Relaxed structures from a DFT study of these cases:
- Fe on Ga's site with added H near the interface of Al2O3 on GaN(0001)
- Fe on Ga's site near the interface of Al2O3 on GaN(0001)

They can include metastable forms and reference structures, such as a clean host or a free molecule. Learned potentials proposed many of the starting structures, and made any amorphous part.

A periodic cell (Al52FeGa74H5N75O79, charge -1, net moment 3 μB), relaxed in r2SCAN:
286
Lattice="11.4785 0 0 -0.4415 11.47 0 -0.3313 -0.3754 23.6772" pbc="T T T"
N 7.86 5.506 0.029
N 0.79 10.098 0.023
N 8.737 2.468 0.097
N 2.525 4.016 0.071
N 10.952 4.797 0.108
N 6.958 8.562 0.138
N 6.534 0.182 0.217
N 0.333 1.7 0.176
N 4.748 6.273 0.159
N 1.683 7.072 0.239
N 3.904 9.374 0.18
N 10.043 7.842 0.28
N 9.15 10.898 0.273
Ga 5.156 1.493 0.67
Ga 2.157 2.205 0.693
Ga 7.352 3.748 0.671
Ga 4.309 4.478 0.749
Ga 2.542 10.637 0.737
Ga 8.293 0.744 0.839
Ga 10.47 3.023 0.758
Ga 1.221 5.252 0.793
Ga 9.575 6.012 0.795
Ga 6.554 6.759 0.768
Ga 3.481 7.582 0.811
Ga 0.341 8.367 0.825
Ga 5.667 9.838 0.822
Ga 10.963 11.349 0.786
Ga 8.679 9.09 0.873
N 5.181 1.454 2.652
N 2.113 2.218 2.654
N 10.494 2.993 2.703
N 7.391 3.741 2.664
N 4.305 4.499 2.704
N 1.226 5.273 2.728
N 9.609 6.025 2.737
N 6.53 6.797 2.721
N 3.439 7.573 2.74
N 2.538 10.634 2.693
N 10.947 11.392 2.724
N 8.276 0.709 2.76
N 0.352 8.343 2.754
N 8.713 9.1 2.786
N 5.645 9.867 2.752
Ga 3.426 0.948 3.34
Ga 0.352 1.724 3.333
Ga 5.636 3.224 3.333
Ga 6.499 0.196 3.367
Ga 8.723 2.498 3.365
Ga 2.546 3.99 3.361
Ga 10.941 4.767 3.386
Ga 7.839 5.51 3.359
Ga 4.762 6.282 3.355
Ga 1.675 7.054 3.384
Ga 10.051 7.815 3.376
Ga 6.95 8.579 3.404
Ga 3.864 9.368 3.371
Ga 0.794 10.127 3.393
Ga 9.163 10.895 3.372
N 6.505 0.188 5.311
N 3.415 0.95 5.286
N 0.345 1.735 5.276
N 8.738 2.481 5.318
N 5.641 3.228 5.288
N 2.539 3.998 5.315
N 10.945 4.773 5.335
N 7.849 5.523 5.305
N 4.764 6.292 5.3
N 1.672 7.052 5.315
N 10.045 7.819 5.309
N 6.958 8.595 5.34
N 3.858 9.363 5.309
N 0.769 10.131 5.329
N 9.155 10.892 5.306
Ga 11.361 -0.044 5.9
Ga 4.315 4.506 5.928
Ga 6.531 6.801 5.95
Ga 3.434 7.572 5.949
Ga 8.274 0.691 5.959
Ga 5.172 1.452 5.956
Ga 2.102 2.211 5.97
Ga 10.506 2.989 5.975
Ga 7.403 3.746 5.952
Ga 1.23 5.284 6.003
Ga 9.61 6.043 5.971
Ga 0.336 8.329 5.961
Ga 8.742 9.103 5.964
Ga 5.619 9.873 5.969
Ga 2.534 10.64 6.003
N 11.237 0.105 7.824
N 0.302 8.158 7.843
N 8.265 0.684 7.909
N 5.169 1.462 7.898
N 2.098 2.204 7.93
N 10.505 3.003 7.933
N 7.411 3.743 7.898
N 4.324 4.506 7.871
N 9.591 6.027 7.917
N 6.557 6.811 7.892
N 3.467 7.549 7.886
N 8.765 9.103 7.912
N 5.643 9.872 7.912
N 2.592 10.648 7.902
N 1.241 5.254 7.972
H 0.045 10.89 8.126
Ga 8.736 2.461 8.533
Ga 5.639 3.229 8.505
Ga 2.584 3.974 8.547
Ga 4.789 6.294 8.487
Ga 6.985 8.616 8.511
Ga 3.841 9.361 8.543
Ga 6.491 0.202 8.551
Ga 3.407 0.902 8.585
Ga 0.345 1.749 8.627
Ga 10.914 4.787 8.577
Ga 7.848 5.524 8.557
Ga 1.707 7.071 8.603
Ga 10.074 7.802 8.584
Ga 9.156 10.888 8.574
Fe 1.073 9.571 8.857
N 5.645 3.252 10.434
N 4.803 6.314 10.414
N 7.021 8.658 10.448
N 6.502 0.246 10.505
N 8.748 2.451 10.475
N 2.619 3.951 10.515
N 7.829 5.527 10.523
N 10.096 7.745 10.548
N 3.889 9.367 10.501
N 9.238 10.889 10.518
N 3.414 0.913 10.554
N 0.356 1.639 10.62
N 10.888 4.739 10.56
N 1.726 6.979 10.615
N 0.847 9.994 10.76
Ga 1.241 5.184 11.021
Ga 10.481 2.925 11.136
Ga 7.403 3.717 11.05
Ga 4.389 4.554 11.067
Ga 6.531 6.867 11.068
Ga 3.507 7.581 11.092
Ga 8.809 9.107 11.085
Ga 5.662 9.914 11.054
Ga 8.296 0.666 11.169
Ga 5.157 1.517 11.167
Ga 2.138 2.193 11.213
Ga 9.551 6.018 11.27
Ga 0.375 8.217 11.287
Ga 2.572 10.602 11.254
Ga -0.477 11.255 11.297
H 8.333 0.627 12.705
O 6.61 7.377 12.838
O 4.817 1.941 12.945
O 7.327 3.378 12.881
O 4.776 4.778 12.918
O 1.099 5.006 12.857
O 3.908 7.505 12.9
O 9.094 8.977 12.927
O 5.384 9.983 12.883
O 1.835 2.437 13.064
O 10.393 2.993 13.085
O 9.045 6.13 13.138
O -0.272 10.766 13.149
O 0.222 7.851 13.213
O 2.598 10.867 13.152
Al 5.61 3.316 13.739
Al 8.169 7.68 13.661
Al 0.503 3.573 13.793
Al 5.324 8.363 13.803
Al 8.731 2.897 13.885
Al 4.032 6.061 13.923
Al 0.835 6.366 13.946
Al 4.218 10.864 13.933
Al 10.587 9.232 14.068
Al 1.143 11.176 14.323
Al 2.831 2.426 14.554
O 8.644 1.329 14.761
O -0.302 5.238 14.837
O 2.429 6.2 14.767
Al 9.336 5.731 14.912
O 6.978 8.61 14.861
O 5.514 0.473 15.022
O 4.113 3.616 15.005
O 4.284 9.403 14.978
O 5.094 6.838 15.071
O 9.632 7.618 15.115
O 0.413 0.813 15.193
O 6.639 2.98 15.235
O 8.976 4.009 15.192
O 9.445 10.244 15.242
O 3.007 0.798 15.288
O 0.727 9.663 15.252
Al 10.145 0.503 15.367
O 1.343 3.176 15.379
Al 7.009 1.176 15.593
O 7.534 5.933 15.672
Al 7.959 9.638 15.952
Al 6.506 7.311 16.13
Al 7.46 4.217 16.297
Al 4.475 0.854 16.505
Al 2.419 6.495 16.512
Al 0.617 1.977 16.644
Al -0.162 5.054 16.631
O 7.234 11.088 16.56
Al 4.347 3.975 16.733
Al 4.074 9.158 16.663
O 10.313 1.429 16.855
O 0.752 6.472 16.925
O 2.582 8.223 16.851
Al 0.984 9.129 16.898
O 9.733 5.825 16.981
Al 9.621 7.61 17.015
O 7.971 8.274 17.099
O 6.135 1.445 17.211
O 3.814 2.389 17.303
O 5.923 4.529 17.381
O 3.237 5.228 17.424
O 5.328 8.054 17.353
O 10.779 8.894 17.441
O -0.037 3.547 17.52
O 3.97 10.756 17.459
O 8.497 3.82 17.784
Al 9.557 2.462 18.031
Al 7.136 0.372 18.077
O 1.492 1.408 18.137
O 1.56 9.872 18.483
Al 9.06 5.364 18.701
O 8.481 1.192 18.762
Al 3.305 2.337 18.989
O 9.698 7.234 19.018
Al 5.069 7.682 19.066
Al 10.261 9.296 19.12
Al 1.522 -0.01 19.215
Al 5.893 4.647 19.207
O 2.129 3.69 19.349
O 8.673 10.126 19.344
O 5.898 10.798 19.251
O -0.638 11.017 19.312
Al 0.305 3.465 19.389
Al 2.925 5.33 19.372
O 4.646 6.018 19.43
O 3.744 8.818 19.422
Al 4.082 10.659 19.355
O 10.552 2.197 19.514
O 10.703 4.962 19.465
O 1.675 6.652 19.467
O 3.394 0.613 19.599
Al 9.852 0.5 19.673
O 4.808 3.282 19.681
O 7.534 5.22 19.708
Al 1.942 8.455 19.652
Al -0.193 6.672 19.816
O 6.497 8.097 19.935
Al 7.106 9.691 19.859
O 0.117 8.511 20.081
O 1.575 -0.268 21.135
O 6.727 2.092 21.335
O 0.533 3.622 21.31
O 3.041 5.143 21.3
O 3.975 10.63 21.32
O 9.313 0.632 21.406
O 3.396 2.294 21.54
O 5.805 4.782 21.528
O 2.039 8.663 21.469
Al 5.238 2.949 21.56
O 8.958 3.864 21.572
O 10.789 6.329 21.557
O 7.234 9.766 21.628
Al 3.162 0.466 21.674
Al 7.601 5.14 21.653
O 8.02 6.929 21.72
O 4.825 7.651 21.735
O 10.017 9.271 21.726
Al 0.471 9.601 21.759
Al 8.343 2.14 21.889
Al 2.231 3.652 21.865
Al 10.605 4.527 21.904
Al 6.628 8.075 21.884
Al 4.475 5.904 21.978
Al 3.664 9.013 22.009
Al 9.628 7.534 22.134
Al 8.756 10.484 22.137
H -0.019 1.306 22.832
H 6.235 -0.224 22.873
H 1.348 6.722 22.896
N 3.09 0.52 23.64
N 5.256 2.874 23.638

A periodic cell (Al52FeGa74H5N75O79, charge -1, net moment 3 μB), relaxed in r2SCAN:
286
Lattice="11.4785 0 0 -0.4415 11.47 0 -0.3313 -0.3754 23.6772" pbc="T T T"
N 7.863 5.505 0.024
N 0.795 10.095 0.021
N 8.74 2.464 0.094
N 2.527 4.014 0.07
N 10.953 4.795 0.108
N 6.964 8.561 0.139
N 6.543 0.179 0.215
N 0.337 1.695 0.174
N 4.752 6.273 0.155
N 1.687 7.072 0.236
N 3.909 9.372 0.181
N 10.048 7.842 0.28
N 9.157 10.895 0.274
Ga 5.165 1.491 0.66
Ga 2.16 2.2 0.69
Ga 7.357 3.746 0.666
Ga 4.317 4.477 0.739
Ga 2.545 10.632 0.736
Ga 8.301 0.74 0.842
Ga 10.474 3.018 0.754
Ga 1.223 5.255 0.787
Ga 9.577 6.013 0.795
Ga 6.558 6.758 0.766
Ga 3.484 7.58 0.811
Ga 0.345 8.367 0.827
Ga 5.673 9.836 0.821
Ga 10.969 11.343 0.788
Ga 8.685 9.09 0.879
N 5.193 1.451 2.645
N 2.115 2.213 2.658
N 10.498 2.985 2.702
N 7.397 3.739 2.661
N 4.315 4.501 2.696
N 1.224 5.278 2.725
N 9.612 6.025 2.74
N 6.533 6.796 2.722
N 3.44 7.571 2.743
N 2.542 10.628 2.695
N 10.956 11.381 2.726
N 8.289 0.701 2.765
N 0.356 8.344 2.758
N 8.723 9.099 2.795
N 5.652 9.864 2.753
Ga 3.442 0.94 3.319
Ga 0.346 1.708 3.332
Ga 5.644 3.223 3.324
Ga 2.552 3.998 3.326
Ga 6.511 0.192 3.364
Ga 8.726 2.493 3.364
Ga 10.94 4.76 3.378
Ga 7.842 5.508 3.356
Ga 4.766 6.284 3.353
Ga 1.674 7.057 3.386
Ga 10.06 7.813 3.385
Ga 6.959 8.577 3.404
Ga 3.872 9.365 3.368
Ga 0.799 10.123 3.408
Ga 9.18 10.891 3.39
N 6.519 0.184 5.313
N 3.435 0.948 5.279
N 0.346 1.714 5.288
N 8.74 2.475 5.321
N 5.647 3.229 5.286
N 2.549 4.018 5.291
N 10.941 4.758 5.332
N 7.85 5.522 5.306
N 4.762 6.296 5.307
N 1.667 7.049 5.327
N 10.06 7.814 5.326
N 6.969 8.591 5.344
N 3.871 9.36 5.315
N 0.789 10.12 5.349
N 9.181 10.886 5.331
Ga 2.116 2.24 5.838
Ga 5.194 1.452 5.944
Ga 7.41 3.745 5.948
Ga 4.325 4.507 5.914
Ga 6.533 6.801 5.949
Ga 3.43 7.573 5.948
Ga 11.382 -0.067 5.99
Ga 8.291 0.683 5.962
Ga 10.507 2.973 5.973
Ga 1.219 5.277 5.976
Ga 9.61 6.036 5.966
Ga 0.343 8.326 5.997
Ga 8.75 9.096 5.973
Ga 5.636 9.87 5.964
Ga 2.558 10.636 5.989
H 1.827 1.094 7.654
N 11.358 -0.031 7.916
N 8.292 0.673 7.916
N 5.225 1.469 7.896
N 2.066 2.076 7.881
N 10.484 2.984 7.94
N 7.407 3.751 7.901
N 4.297 4.484 7.866
N 9.591 6.019 7.917
N 6.53 6.807 7.896
N 3.42 7.565 7.899
N 0.321 8.245 7.914
N 8.764 9.087 7.923
N 5.645 9.873 7.912
N 2.615 10.676 7.916
N 1.218 5.217 7.952
Ga 8.71 2.457 8.543
Ga 5.648 3.242 8.516
Ga 4.758 6.299 8.488
Ga 6.984 8.611 8.517
Ga 3.858 9.36 8.539
Ga 6.537 0.188 8.559
Ga 2.573 4.001 8.558
Ga 10.889 4.764 8.586
Ga 7.839 5.532 8.562
Ga 1.659 7.061 8.57
Ga 10.074 7.787 8.586
Ga 9.204 10.873 8.573
Ga 3.576 0.872 8.666
Ga 0.183 1.671 8.711
Fe 0.786 10.074 8.655
N 5.635 3.25 10.445
N 4.777 6.309 10.414
N 6.493 0.244 10.513
N 8.736 2.451 10.488
N 2.593 3.944 10.496
N 7.814 5.532 10.528
N 6.995 8.659 10.453
N 3.862 9.367 10.49
N 9.224 10.883 10.53
N 3.421 0.917 10.586
N 10.87 4.742 10.566
N 1.698 7.011 10.563
N 10.075 7.749 10.55
N 0.329 1.635 10.665
N 0.821 10.005 10.685
Ga 1.218 5.207 11.006
Ga 7.396 3.724 11.062
Ga 4.376 4.55 11.075
Ga 6.509 6.867 11.069
Ga 3.484 7.58 11.086
Ga 8.783 9.105 11.09
Ga 5.638 9.913 11.061
Ga 8.291 0.66 11.18
Ga 5.17 1.52 11.206
Ga 2.118 2.191 11.219
Ga 10.459 2.939 11.172
Ga 2.539 10.586 11.246
Ga 9.534 6.027 11.281
Ga 0.351 8.237 11.267
Ga -0.5 11.241 11.323
H 8.308 0.623 12.716
O 1.111 5.025 12.843
O 6.58 7.379 12.84
O 7.317 3.381 12.891
O 4.762 4.779 12.921
O 3.878 7.505 12.895
O 9.071 8.97 12.932
O 5.347 9.989 12.885
O 4.803 1.947 12.971
O 1.838 2.455 13.06
O 10.391 3.007 13.106
O 9.023 6.133 13.149
O 2.57 10.854 13.137
O 0.216 7.853 13.194
O -0.277 10.734 13.151
Al 8.139 7.677 13.662
Al 5.606 3.325 13.758
Al 0.509 3.593 13.8
Al 5.296 8.371 13.807
Al 8.723 2.906 13.902
Al 4.018 6.065 13.924
Al 0.834 6.378 13.941
Al 4.186 10.878 13.946
Al 10.568 9.207 14.079
Al 1.131 11.153 14.326
Al 2.842 2.417 14.545
O 8.647 1.332 14.764
O -0.295 5.237 14.832
O 2.421 6.201 14.772
Al 9.333 5.74 14.921
O 6.964 8.616 14.862
O 5.524 0.468 15.024
O 4.118 3.616 15.011
O 4.259 9.409 14.982
O 5.08 6.848 15.068
O 9.642 7.626 15.117
O 0.417 0.802 15.191
O 6.647 2.981 15.241
O 8.975 4.019 15.202
O 9.438 10.244 15.241
O 3.026 0.778 15.265
O 0.721 9.644 15.255
Al 10.145 0.501 15.37
O 1.354 3.166 15.374
Al 7.014 1.174 15.599
O 7.524 5.939 15.668
Al 7.953 9.639 15.953
Al 6.496 7.315 16.131
Al 7.459 4.223 16.305
Al 4.484 0.85 16.509
Al 2.414 6.495 16.518
Al 0.621 1.976 16.642
Al -0.166 5.059 16.632
O 7.238 11.092 16.565
Al 4.346 3.973 16.739
Al 4.066 9.159 16.67
O 10.318 1.433 16.851
O 0.745 6.48 16.925
O 2.58 8.219 16.859
Al 0.979 9.12 16.903
O 9.728 5.83 16.97
Al 9.619 7.616 17.024
O 7.965 8.272 17.095
O 6.138 1.446 17.215
O 3.812 2.383 17.299
O 5.922 4.53 17.384
O 3.233 5.226 17.423
O 5.324 8.055 17.353
O 10.772 8.902 17.445
O -0.032 3.549 17.512
O 3.972 10.757 17.462
O 8.501 3.824 17.785
Al 9.562 2.465 18.029
Al 7.14 0.375 18.083
O 1.496 1.403 18.129
O 1.56 9.87 18.482
Al 9.06 5.368 18.701
O 8.487 1.197 18.76
Al 3.305 2.334 18.988
O 9.697 7.232 19.011
Al 5.071 7.683 19.068
Al 10.263 9.303 19.126
Al 1.525 -0.011 19.213
Al 5.893 4.649 19.214
O 2.129 3.689 19.342
O 8.673 10.129 19.338
O 5.901 10.8 19.254
O -0.636 11.021 19.313
Al 0.307 3.47 19.387
O 10.708 4.966 19.449
Al 2.926 5.329 19.374
O 4.646 6.02 19.427
O 3.746 8.819 19.419
Al 4.086 10.66 19.359
O 10.558 2.2 19.509
O 1.678 6.651 19.464
O 3.395 0.612 19.597
Al 9.856 0.504 19.674
O 4.806 3.282 19.675
O 7.537 5.223 19.705
Al 1.945 8.454 19.651
Al -0.191 6.672 19.813
O 6.502 8.098 19.931
Al 7.11 9.692 19.86
O 0.119 8.508 20.077
O 1.578 -0.271 21.133
O 6.731 2.093 21.325
O 0.535 3.628 21.305
O 3.044 5.141 21.297
O 3.977 10.629 21.318
O 9.316 0.632 21.404
O 3.395 2.293 21.535
O 5.808 4.781 21.516
O 2.043 8.661 21.467
Al 5.241 2.946 21.556
O 8.962 3.863 21.567
O 10.787 6.326 21.552
O 7.238 9.766 21.628
Al 3.163 0.464 21.674
Al 7.605 5.141 21.651
O 8.024 6.93 21.717
O 4.829 7.651 21.731
O 10.02 9.27 21.719
Al 0.475 9.599 21.76
Al 8.345 2.139 21.887
Al 2.231 3.65 21.865
Al 10.606 4.526 21.908
Al 6.632 8.076 21.886
Al 4.478 5.904 21.974
Al 3.667 9.012 22.01
Al 9.631 7.534 22.135
Al 8.761 10.484 22.138
H -0.015 1.297 22.83
H 6.249 -0.229 22.871
H 1.352 6.727 22.893
N 3.095 0.517 23.638
N 5.262 2.873 23.628

A periodic cell (Al52FeGa74H5N75O79, charge +2, net moment 4 μB), relaxed in r2SCAN:
286
Lattice="11.4785 0 0 -0.4415 11.47 0 -0.3313 -0.3754 23.6772" pbc="T T T"
N 7.851 5.505 0.044
N 0.787 10.094 0.042
N 8.729 2.467 0.107
N 2.517 4.014 0.079
N 10.944 4.796 0.125
N 6.526 0.178 0.23
N 0.327 1.696 0.192
N 4.738 6.271 0.174
N 6.952 8.559 0.155
N 3.895 9.37 0.192
N 1.676 7.069 0.256
N 10.036 7.838 0.295
N 9.145 10.896 0.288
Ga 5.149 1.493 0.663
Ga 2.152 2.204 0.686
Ga 7.343 3.746 0.665
Ga 4.303 4.474 0.745
Ga 2.538 10.635 0.733
Ga 8.285 0.743 0.833
Ga 10.462 3.02 0.754
Ga 1.215 5.25 0.794
Ga 9.564 6.011 0.797
Ga 6.545 6.755 0.767
Ga 3.472 7.58 0.814
Ga 0.333 8.362 0.823
Ga 5.659 9.834 0.819
Ga 10.957 11.344 0.785
Ga 8.672 9.087 0.873
N 5.173 1.45 2.666
N 2.106 2.213 2.669
N 10.489 2.986 2.714
N 7.385 3.737 2.675
N 4.297 4.498 2.716
N 1.219 5.273 2.748
N 6.519 6.792 2.734
N 2.534 10.631 2.712
N 10.941 11.384 2.744
N 8.27 0.705 2.768
N 9.603 6.023 2.757
N 3.426 7.571 2.765
N 0.345 8.335 2.77
N 8.711 9.09 2.805
N 5.638 9.862 2.766
Ga 3.422 0.947 3.329
Ga 0.345 1.72 3.323
Ga 5.631 3.224 3.323
Ga 2.541 3.986 3.35
Ga 9.15 10.888 3.35
Ga 6.493 0.195 3.355
Ga 8.715 2.496 3.354
Ga 10.932 4.759 3.376
Ga 7.829 5.504 3.351
Ga 4.754 6.278 3.35
Ga 1.664 7.051 3.388
Ga 10.05 7.808 3.375
Ga 6.942 8.57 3.393
Ga 3.861 9.364 3.361
Ga 0.791 10.115 3.369
N 6.504 0.188 5.315
N 3.409 0.942 5.31
N 0.335 1.711 5.299
N 8.733 2.476 5.322
N 5.634 3.228 5.293
N 2.53 3.992 5.321
N 10.936 4.756 5.341
N 7.842 5.521 5.312
N 4.749 6.295 5.313
N 10.06 7.812 5.348
N 6.953 8.588 5.346
N 3.854 9.361 5.335
N 0.769 10.115 5.341
N 9.139 10.875 5.318
N 1.652 7.054 5.36
Ga 11.33 -0.071 5.818
Ga 8.268 0.696 5.938
Ga 5.178 1.456 5.94
Ga 7.397 3.743 5.943
Ga 4.309 4.503 5.919
Ga 6.522 6.794 5.943
Ga 8.727 9.083 5.949
Ga 5.63 9.876 5.948
Ga 2.54 10.635 5.945
Ga 2.094 2.217 5.959
Ga 10.494 2.976 5.964
Ga 1.214 5.263 5.985
Ga 9.6 6.023 5.958
Ga 3.429 7.566 5.952
Ga 0.333 8.333 5.965
H 1.025 0.111 7.594
N 0.045 -0.053 7.88
N 8.323 0.667 7.902
N 5.179 1.447 7.893
N 2.086 2.194 7.938
N 10.505 2.973 7.937
N 7.414 3.735 7.898
N 4.315 4.512 7.867
N 9.601 6.021 7.915
N 6.547 6.816 7.892
N 3.427 7.574 7.905
N 8.785 9.093 7.909
N 5.635 9.886 7.901
N 1.214 5.255 7.963
N 0.343 8.296 7.991
N 2.499 10.629 7.953
Ga 8.731 2.46 8.547
Ga 5.637 3.237 8.504
Ga 2.585 3.982 8.549
Ga 4.779 6.296 8.492
Ga 6.975 8.611 8.514
Ga 3.886 9.349 8.549
Ga 6.517 0.203 8.555
Ga 3.441 0.956 8.604
Ga 10.898 4.766 8.594
Ga 7.836 5.521 8.562
Ga 1.71 7.016 8.607
Ga 10.034 7.763 8.613
Ga 9.144 10.851 8.579
Ga 0.337 1.795 8.694
Fe 0.852 9.954 8.689
N 5.636 3.248 10.425
N 4.792 6.316 10.411
N 7.007 8.667 10.441
N 6.507 0.246 10.497
N 3.409 0.915 10.543
N 8.748 2.443 10.48
N 2.611 3.963 10.505
N 7.818 5.526 10.521
N 3.874 9.365 10.477
N 9.254 10.876 10.488
N 0.354 1.638 10.642
N 10.881 4.738 10.562
N 1.711 7.009 10.574
N 10.073 7.736 10.55
N 0.828 9.957 10.57
Ga 1.234 5.193 11.028
Ga 7.393 3.714 11.055
Ga 4.39 4.553 11.08
Ga 6.52 6.866 11.08
Ga 3.507 7.577 11.103
Ga 8.783 9.099 11.105
Ga 5.656 9.921 11.075
Ga 8.293 0.667 11.179
Ga 5.168 1.518 11.176
Ga 2.149 2.21 11.233
Ga 10.465 2.936 11.18
Ga 2.593 10.603 11.226
Ga 9.529 6.002 11.302
Ga 0.334 8.168 11.302
Ga -0.512 11.285 11.295
H 8.385 0.53 12.702
O 1.107 5.016 12.848
O 6.596 7.403 12.83
O 4.792 1.929 12.937
O 7.318 3.346 12.865
O 4.788 4.778 12.914
O 3.894 7.515 12.893
O 9.093 8.959 12.919
O 5.335 10.014 12.877
O 1.836 2.442 13.049
O -0.207 10.683 13.041
O 10.391 3.001 13.091
O 9.039 6.127 13.143
O 2.563 10.82 13.082
O 0.235 7.827 13.177
Al 8.148 7.675 13.679
Al 5.605 3.3 13.754
Al 0.506 3.586 13.816
Al 5.306 8.399 13.821
Al 8.714 2.909 13.907
Al 4.051 6.071 13.921
Al 0.856 6.359 13.97
Al 4.168 10.916 13.956
Al 10.574 9.177 14.104
Al 1.149 11.133 14.318
Al 2.848 2.389 14.534
O 8.652 1.324 14.734
O -0.277 5.211 14.837
O 2.454 6.184 14.759
Al 9.349 5.738 14.935
O 6.974 8.635 14.85
O 5.544 0.49 15.016
O 4.129 3.584 14.989
O 4.262 9.438 14.976
O 5.098 6.872 15.059
O 9.657 7.634 15.097
O 3.057 0.716 15.193
O 0.413 0.775 15.153
O 6.67 2.983 15.218
O 8.979 4.023 15.193
O 0.699 9.611 15.217
O 9.445 10.255 15.199
Al 10.141 0.511 15.374
O 1.374 3.129 15.361
Al 7.035 1.18 15.601
O 7.537 5.956 15.649
Al 7.965 9.655 15.945
Al 6.509 7.331 16.136
Al 7.458 4.234 16.294
Al 4.516 0.847 16.513
Al 2.442 6.51 16.504
Al 0.627 1.988 16.642
O 7.269 11.111 16.565
Al 4.335 3.966 16.723
Al -0.142 5.096 16.65
Al 4.082 9.176 16.669
O 10.328 1.477 16.827
O 0.746 6.564 16.836
O 2.605 8.231 16.833
Al 0.971 9.067 16.884
O 9.738 5.837 16.954
Al 9.616 7.62 17.039
O 7.969 8.283 17.079
O 6.156 1.456 17.212
O 3.807 2.368 17.269
O 5.914 4.534 17.356
O 3.213 5.213 17.409
O 5.333 8.066 17.353
O 10.754 8.921 17.43
O 0.024 3.583 17.51
O 3.984 10.767 17.468
O 8.501 3.835 17.775
Al 9.549 2.469 18.032
Al 7.146 0.378 18.09
O 1.516 1.393 18.107
O 1.546 9.849 18.464
Al 9.052 5.37 18.703
O 8.495 1.198 18.764
Al 3.286 2.322 18.96
O 9.688 7.228 18.997
Al 5.066 7.686 19.068
Al 10.269 9.328 19.113
Al 1.532 -0.022 19.197
Al 5.881 4.646 19.188
O 5.905 10.806 19.26
O -0.633 11.039 19.303
Al 0.306 3.486 19.39
O 2.131 3.68 19.36
Al 2.918 5.328 19.376
O 4.637 6.018 19.415
O 1.657 6.65 19.44
O 3.74 8.822 19.43
O 8.678 10.134 19.367
Al 4.092 10.662 19.371
O 10.564 2.212 19.496
O 10.7 4.973 19.45
O 3.388 0.608 19.604
Al 9.863 0.517 19.688
O 4.798 3.278 19.66
O 7.521 5.217 19.704
Al 1.935 8.453 19.65
Al -0.208 6.68 19.825
O 6.492 8.102 19.943
Al 7.109 9.695 19.873
O 0.101 8.515 20.081
O 1.574 -0.28 21.136
O 6.718 2.089 21.345
O 0.524 3.634 21.315
O 3.03 5.151 21.304
O 3.972 10.629 21.333
O 9.321 0.642 21.419
Al 5.227 2.946 21.54
O 5.792 4.776 21.537
O 2.028 8.648 21.475
O 3.398 2.294 21.556
O 8.95 3.867 21.581
Al 7.589 5.139 21.641
O 10.775 6.329 21.564
O 7.233 9.765 21.645
Al 3.157 0.465 21.668
O 8.011 6.926 21.732
O 4.821 7.647 21.749
O 10.02 9.271 21.753
Al 0.466 9.596 21.761
Al 8.336 2.142 21.891
Al 2.226 3.652 21.858
Al 10.596 4.529 21.914
Al 6.621 8.075 21.886
Al 4.467 5.903 21.984
Al 3.654 9.007 22.007
Al 9.618 7.535 22.142
Al 8.757 10.487 22.141
H -0.027 1.298 22.847
H 6.225 -0.228 22.885
H 1.344 6.721 22.912
N 3.082 0.518 23.652
N 5.25 2.872 23.654
